With PBE0-D3(BJ)//ωB97X-D3(BJ), we obtain for the gas-phase dissociative electron attachment e⁻ + Co(vtms)(CO)2(NO) → Co(vtms)(CO)(NO)⁻ + CO (vtms: vinyltrimethylsilane) (remark: not checked against measurements; the double hybrid and the other functionals disagree) a thermodynamic threshold (T = 0 K) of -0.07 eV.
With rev-vdW-DF2, we obtain for CH3O adsorbed on Mo(110) precovered with 8.0 O per nm² (1.12 nm² cell) a net Bader charge of the adsorbate of -0.53 e, an adsorbate-induced work function change of -0.50 eV and a wavenumber of the stiffest harmonic adsorbate mode of 3043 1/cm.
Calculations on an O atom (bonded to 3 In; 2.77 Å from the defect) at an O vacancy holding two H (charge 0; as two H on metals; the missing O was bonded to 3 In and 1 Zn; nearest metals In at 2.0 Å, In at 2.1 Å, In at 2.4 Å, Zn at 2.7 Å and In at 3.3 Å) in a-InZnO (In:Zn = 2:1) with r²SCAN (remark: not checked against measurements; a learned potential made the glass; with the core hole its sign may differ) yield an O 1s binding energy shift without final-state effects, relative to the O average in the defect-free film of -0.17 eV and an O 1s binding energy shift in the initial-state approximation, relative to the same atom without the defect of -0.07 eV.
With transition-state theory on RPBE//r2SCAN+rVV10, we obtain for the reaction AsH2C(CH3)3(g) → AsHC(CH3)3* + H* (dissociative adsorption; AsHC(CH3)3 goes to the Al atom and H to the Sb atom) at two bonded surface atoms (bare Al and bare Sb) on clean AlSb(110) (1.61 nm² cell) (remark: r2SCAN+rVV10 missed its lab check on barriers) a log10(k/s⁻¹) from the adsorbed state at 400 °C of 4.7, a log10(k/s⁻¹) from the adsorbed state at 550 °C of 6.2 and a log10(k/s⁻¹) from the adsorbed state at 700 °C of 7.3.
With ωB97X-D3(BJ), we obtain for gaseous MnCp(CO)2(NCMe)⁺ (doublet, cation of: (acetonitrile)dicarbonyl(cyclopentadienyl)manganese) a net spin population on each carbon monoxide ligand by Hirshfeld partitioning of 0.00 and a Hirshfeld spin population on the acetonitrile ligand of 0.05.
With LAK on r2SCAN geometries, we obtain for an O atom (of a hydroxyl; neighbours Zn at 2.18 Å (which has 5 O), In at 2.24 Å (5 O), In at 2.25 Å (5 O); H at 0.986 Å; 0.99 Å from the defect) at interstitial H (charge +1; as a hydroxyl; nearest metals Zn at 2.3 Å, Zn at 2.3 Å, Zn at 2.6 Å, In at 2.6 Å and In at 2.8 Å) in a-InZnO (In:Zn = 1:1) (remark: such values missed their lab check; a learned potential made the glass) a ¹⁷O QCC (C_Q) of -4.79 MHz and an asymmetry parameter of the nuclear quadrupole interaction of 0.58.
Calculations on the niobium-carbon pair (NbZr–CO) in monoclinic ZrO$_{2}$ (global-minimum configuration found for each charge state) with r²SCAN (remark: the supercell may bias an open shell's anisotropy; not checked against measurements) yield a dE_f/dε_∥ ((001) biaxial strain, tension positive, charge state -2, E$_{F}$ = E$_{VBM}$) of -98 meV/% and a formation energy change per unit tensile strain under [100] uniaxial stress, q = -2, E$_{F}$ at the valence band maximum of -113 meV/%.
Calculations on an O atom (bonded to 2 In and 2 Zn; to 1 In and 2 Zn without the defect; 3.33 Å from the defect) at interstitial H (charge +1; as a hydroxyl; nearest metals Zn at 2.3 Å, Zn at 2.5 Å, In at 2.6 Å, In at 2.9 Å and Zn at 2.9 Å) in a-InZnO (In:Zn = 1:3) with LAK on r2SCAN geometries (remark: such values missed their lab check; a learned potential made the glass; includes a lasting rearrangement of the glass) yield a ¹⁷O QCC (C_Q) of 2.94 MHz.
With r2SCAN ΔSCF, we obtain for the silicon-bismuth pair (SiGe–BiGe) in diamond-cubic Ge (space group Fd$\bar{3}$m) (at the measured lattice, charge +1, atom: Si with 3 Ge at 2.39 Å and 1 Bi at 2.64 Å, part of the defect) (remark: such values missed their lab check; one k-point can split like atoms by about 0.3 eV; the frozen core may make Si's shifts 10 to 20% too large) a Si 2p core-level binding energy shift relative to substitutional Si on the Ge site in charge state 0 of 0.34 eV, an initial-state component of the Si 2p XPS chemical shift, referenced to silicon substituting for germanium in the 0 charge state of 0.39 eV and a final-state contribution to the Si 2p core-level shift relative to Si on the Ge site in charge state 0 of -0.05 eV.
Calculations on SrTiO$_{3}$ (perovskite, 8 f.u. cell, 2 Ba in place of Sr, 2 Zr in place of Ti) (single SQS, fully relaxed, space group Cc, pseudocubic a ≤ b ≤ c) with PBEsol on r2SCAN+rVV10 geometries (remark: this method missed its lab check) yield an optical dielectric constant ε$_{opt}$ (E ∥ a) of 5.62, a bb component of the electronic dielectric tensor of 5.62 and an optical dielectric constant along the c axis of 5.36.
Calculations on the displacement of 3 H$_{2}$O from [Co(H$_{2}$O)$_{6}$]²⁺(aq) by C$_{5}$H$_{7}$NO$_{4}$²⁻(aq) to form [Co(C$_{5}$H$_{7}$NO$_{4}$)(H$_{2}$O)$_{3}$](aq) (ligand, in any protonation state: L-glutamate) with ωB97M-V/SMD//B3LYP-D4 with 12 explicit outer waters (remark: this method missed its lab check; the method's mean absolute error on like measurements is 2.5 log units) yield a log10 of the stability constant at 25 °C of 10.0 and a ΔG° of reaction at 25 °C of -57.3 kJ mol⁻¹.
Calculations on one N2 molecule in vitreous GeSe (at one cell's bottleneck, in a ring of 8 Ge and 7 Se atoms, centred 2.31 Å from the nearest atom of the undisturbed glass, closest contact N to Ge 2.74 Å) with r2SCAN+rVV10 (remark: a learned potential made the glass; bonds of the glass change; a lower path may be missing) yield a hop distance over the barrier of 4.3 Å, a largest net atomic displacement in the glass network on barrier crossing of 0.8 Å, a hopping barrier for that one jump from its shallower minimum, using coarser settings of 0.54 eV and an E$_{m}$ of that single hop from its lower-energy site (coarser settings) of 1.12 eV.
With r²SCAN, we obtain for the iron-boron pair (FeGa–BGa) in wurtzite GaN (space group P6$_{3}$mc) (overall spin moment 5 μB when the defect charge is 0, 4 μB when it is -1) (remark: such values missed their lab check) a spectral width of the emission at T = 0 K (h⁺ capture, initial q = -1) of 0.42 eV.
Calculations on the Co solute atom at the (111) surface of Rh (space group Fm$\bar{3}$m) (Co dopant occupying a surface Rh lattice site in the middle of the terrace, one dopant per 8.0 Å step length, non-reconstructed (332) vicinal slab, 12.3 Å terraces, close-packed B-step with a triangular microfacet) with RPBE on rescaled PBEsol geometries yield a Co site moment, m(Co) of 1.9 Bohr magnetons.
Calculations on a freestanding 1.22-nm-thick (112)-oriented thin film of Pt$_{2}$Si (space group I4/mmm) (number of atomic layers: 6, T: 300 K, transport axis: [11$\bar{1}$]) with r²SCAN (remark: not checked against measurements) yield a ballistic conductance divided by width (G$_{b}$/W) of 8.21 G₀/nm, a ballistic conductance per unit area of 0.520 ×10¹⁵ S/m², a ballistic conductance per unit area relative to bulk of 0.647 and a conductivity relative to bulk at the same constant relaxation time of 0.524.
Calculations on a surface O atom (bonded to 2 La, and to C of the adsorbate; 0.9 Å above the adsorbate-free surface's top heavy atom) beside intact adsorbed HCOOH on bare h-La$_{2}$O$_{3}$(0001) (adsorbed at an areal density of 0.83/nm²) with r2SCAN on r2SCAN+rVV10 geometries (remark: at best metastable, as a reacted form is lower; a bond of the surface opens) yield a Bader charge on O in the ground state of -1.31 e.
With PBEsol (partly with r2SCAN force constants) + T-matrix and Boltzmann transport, we obtain for a boron substitutional on indium (BIn) in c-In$_{2}$O$_{3}$ (boron relaxed away from the ideal C2 indium position, +2 charged defects at 1×10²⁰ per cm³, scattering by free carriers omitted) (remark: the same calculation in r2SCAN missed its lab check on dopants that give free carriers) a lattice thermal conductivity at 300 K with defect scattering from the mass difference only of 12.2 W/(m K).
Calculations on gaseous As2H4 (name: diarsane) with G0W0@ωB97X-D3(BJ)//ωB97X-D3(BJ) yield an ionisation energy of occupied level 1, counted from the highest, degenerate levels grouped of 9.1 eV, an ionisation energy of occupied level 2, counted from the highest, degenerate levels grouped of 11.3 eV, an ionisation energy of occupied level 3, counted from the highest, degenerate levels grouped of 11.4 eV, an ionisation energy of occupied level 4, counted from the highest, degenerate levels grouped of 12.4 eV, an ionisation energy of occupied level 5, counted from the highest, degenerate levels grouped of 13.5 eV and an ionisation energy of occupied level 6, counted from the highest, degenerate levels grouped of 18.9 eV.
With r²SCAN, we obtain for the bismuth-gold pair (BiSi–AuSi) in diamond cubic Si (overall spin moment 0 μB when the defect charge is 0, 1 μB when it is -1) (remark: the spin is unsure; such values missed their lab check) a reorganisation energy λ for q = 0, starting at the q = -1 equilibrium geometry of 0.08 eV, a S$_{HR}$ in charge state 0, from the geometry of charge state -1 of 6.1, an energy of the effective phonon mode at charge 0, 1D configuration coordinate for the 0/-1 transition of 13 meV, a reorganisation energy λ for q = -1, starting at the q = 0 equilibrium geometry of 0.09 eV, a S$_{HR}$ in charge state -1, from the geometry of charge state 0 of 6.2 and an energy of the effective phonon mode at charge -1, 1D configuration coordinate for the 0/-1 transition of 14 meV.
Calculations on a ruthenium substitutional on antimony (RuSb) in orthorhombic Sb$_{2}$Se$_{3}$ (space group Pnma) (4c site, 5-fold coordinated by selenium, average site–Se distance 2.84 Å) with DD-RSH-CAM (remark: this charge state isn't settled) yield a r$_{min}$(Ru–Se), charge state q = +2 of 2.29 Å, a Ru off-site displacement, q = +2 of 0.48 Å, a r$_{min}$(Ru–Se), charge state q = +1 of 2.34 Å, a Ru off-site displacement, q = +1 of 0.35 Å, a r$_{min}$(Ru–Se), charge state q = 0 of 2.39 Å and a Ru off-site displacement, q = 0 of 0.27 Å.
With ωB97M-V//ωB97X-D3(BJ), we obtain for gas-phase dissociative attachment (e + Cr(C$_{6}$H$_{6}$)(CO)$_{3}$ → CO + Cr(C$_{6}$H$_{6}$)(CO)$_{2}$⁻) (remark: not checked against measurements; the double hybrid and the other functionals disagree) a thermodynamic threshold (T = 0 K) of 0.99 eV.
Calculations on an intermediate formed when NbI$_{5}$ undergoes gas-phase ligand exchange with BCl$_{3}$ to yield NbClI$_{4}$ and BCl$_{2}$I (singlet spin state, old bonds retained alongside the new) with ωB97X-D3(BJ) yield an entropy relative to the separated reactants at 298 K and 1 bar of -165.6 J/(mol K) and a Hirshfeld charge of the first reactant fragment of 0.22 e.
Calculations on a Ga atom (bonded to 4 O; 3.08 Å from the defect) at an O vacancy holding one H (charge -1; as H on metal; the missing O was bonded to 4 In; nearest metals In at 1.8 Å, In at 1.9 Å, In at 2.1 Å, In at 2.8 Å and Ga at 3.7 Å) in amorphous In-Ga-Zn oxide (In:Ga:Zn = 5:1:3) with r²SCAN (remark: such values missed their lab check; a learned potential made the glass; it may ionize in a larger cell; metals trap two of the electrons, and in HSE06 such forms are almost never as stable as charge +1) yield a ⁷¹Ga quadrupolar coupling constant C_Q of -16.5 MHz and an asymmetry parameter of the nuclear quadrupole interaction of 0.72.
Calculations on a free-standing (0001) film of 7 cation layers cut from α (corundum, R-3c) Al2O3 (indexed on a 4.8 × 4.8 × 13.0 Å cell, 2×2 cell, bare, doped with 2 Ca for Al and 1 O vacancy per 78 Å² cell, dopants in the second cation layer) with r2SCAN+rVV10 (remark: this method missed its lab check; includes a lasting rearrangement of the host with the dopants in the middle) yield a segregation energy per Ca atom from the film center, negative if favored of -0.796 eV per Ca.